Simulation summary

| Crystal | Space group | Case | Functional | Mean nearest-neighbor In–O bond distance [Å] | Mean nearest-neighbor Ga–O bond distance [Å] |
|---|---|---|---|---|---|
| Ga0.208In1.792O3 | #167 | disordered solid solution | r2SCAN meta-GGA | 2.19 | 2.06 |